We ran DFT-r2SCAN on RhAsP [P21/c, no. 14] and found that its elastic constant C44 is 94.1 GPa, its elastic constant C55 is 87.3 GPa, its elastic constant C66 is 113 GPa, its elastic constant C15 is 16.6 GPa, its elastic constant C25 is -17.9 GPa and its elastic constant C35 is -36.3 GPa.

We ran DFT-r2SCAN on CaLaNi4In2 [Pmm2, no. 25] and found that its N(EF) is 0.71 per eV per atom.

We ran r2SCAN+rVV10 shifted to the HSE06 gap on Cs2NbSeS2 [C2/m, no. 12] and found that its refractive index extrapolated to infinite wavelength is 2.11, its ε∞ is 4.43, its real refractive index (589 nm) is 2.30, its long-wavelength birefringence is 0.231, its birefringence at 589 nm is 0.374 and its absorption threshold for vertical transitions at α = 1 μm⁻¹ is 2.09 eV.

We ran DFT-r2SCAN on Nb3Mn3Ge2Si [P-62m] and found that its average Bader volume of Nb is 15.2 Å³, its average Bader volume of Mn is 12.3 Å³, its average Bader volume of Ge is 18.5 Å³ and its average Bader volume of Si is 16.2 Å³.

When Rb2NaTlF6 [C2/m, no. 12] is calculated with DFT-r2SCAN, the average Rb Bader charge is 0.91 e, the average Na Bader charge is 0.90 e, the average Tl Bader charge is 1.90 e and the average F Bader charge is -0.77 e.

When Ni9CuSi2 [P4/mmm] is calculated with DFT-r2SCAN, the cell volume per atom is 10.5 A^3/atom.

When Na3Rh2PuS6 [C2/m, no. 12] is calculated with DFT-r2SCAN, the modulus of the Pu atomic spin moment with SO coupling is 4.32 μB.

We ran r2SCAN + SOC on cubic zirconium diphosphate [Pa-3, no. 205] and found that its VB spin splitting is 0.00 meV, its α (VB spin splitting) is 0.00 eV Å, its conduction-band spin-orbit splitting ΔSO is 0.011 eV, its spin-splitting energy ΔE (CB) is 0.00 meV and its conduction-band spin-splitting coefficient α is 0.00 eV Å.

We ran DFT-HSE06 on Tl3Cu2ZnF9 [P-3m1, no. 164] and found that its maximum absolute site-projected moment within Cu spheres is 0.86 μB.

When C7H5CuN4S [P21/c, no. 14] is calculated with DFT-HSE06, the theoretical band gap is 2.51 eV.

We ran DFT-r2SCAN on Ti2MnFeIr2Al2 [P-4m2, no. 115] and found that its cell volume per atom is 13.9 A^3/atom.

When Ti2VPt5 [Ibam, no. 72] is calculated with DFT-r2SCAN, the average Ti Bader charge is 1.62 e, the average V Bader charge is 1.28 e and the average Pt Bader charge is -0.91 e.